Calculated properties

Zr4CoGa in P4/mcc, neutral Co vacancy, 24-atom cell, from the pure elements | DFT (PBEsol) | defect formation energy 2.03 eV
monoclinic LaVO4 in P21/c, monoclinic, point defect W_{V}, 1/4 substitution | HSE06 hybrid DFT | substitution energy E_sub 2.49 eV
orthorhombic LaNi2GeN in Cmcm, orthorhombic, (100)-oriented surface, slab thickness = 5.5 Å | r2SCAN meta-GGA | nearest-neighbor distance averaged over all atoms 2.084 angstrom | film thickness t from the outermost nuclear positions 3.778 angstrom | shortest interatomic contact 1.755 angstrom
ScRhGaAl4 in P4/mmm, Zn substituting for Al, 1 in 16 | r2SCAN meta-GGA | substitution energy E_sub 0.32 eV
rhombohedral TaV2C2 in R-3m, rhombohedral, point defect Zr_{V}, 1/14 substitution | r2SCAN meta-GGA | substitution energy E_sub -0.12 eV
Al2PAs in C222, Te substituting for As (site 1 of 2), 1 in 12 | MACE-MPA-0 (machine-learned potential) | substitution energy E_sub 0.28 eV
Y9Zn2Ga in Cmmm | HSE06 hybrid DFT | calculated band-gap energy 0.00 eV
orthorhombic LaCrSe3 in Pnma, orthorhombic, (010)-oriented surface, slab thickness = 5.9 Å | DFT (PBEsol) | surface formation energy 0.93 J m-2
monoclinic Zn2Si2PAs3 in C2, monoclinic | PET-MAD-S 1.6+D3(BJ) (machine-learned potential) | E_form -0.31 eV/atom
L12 ZrAl3 in Pm-3m, Ta substituting for Zr, 1 in 8 | DFT-LDA | mean density of states in a window of roughly ±0.4 eV centred on EF 0.442 states/eV per atom
tetragonal ordered In0.25Ga0.75P in P-4m2, tetragonal, neutral point defect P_{In}, 32-atom cell, chemical potentials of the pure elements | r2SCAN meta-GGA | defect formation energy 2.73 eV
orthorhombic Mg2Cu in Fddd, orthorhombic, neutral point defect V_{Mg} (site 1 of 2), 36-site supercell, μ_Cu at the Cu-rich limit | BLYP (remark: doubtful: it includes the strain energy of another functional's geometry) | defect formation energy 0.78 eV